Calculated properties

compound & method & remark & log10 of the forward rate coefficient in s⁻¹ at 200 °C & log10 of the forward rate coefficient in s⁻¹ at 300 °C & log10 of the forward rate coefficient in s⁻¹ at 400 °C & log10 of the reverse reaction rate per site in s⁻¹ at unit coverages and 300 °C \\
\hline
reaction MoCp(CO)(NO)* → Mo(CO)(NO)* + (Cp)* on Mo(321) & harmonic transition-state theory on optB88-vdW//rev-vdW-DF2 & the same calculation in rev-vdW-DF2 missed its lab check on barriers; the barrier may be too low, as DFT didn't follow the whole path; the saddle is mainly another motion than the bond's breaking & 10.9 & 11.3 & 11.5 & 5.4 \\
the reaction CCHCCHO* → CCHCCO* + H* on Ru(10-15) & harmonic transition-state theory on RPBE//rev-vdW-DF2 & - & 1.4 & 3.4 & 4.8 & 2.8 \\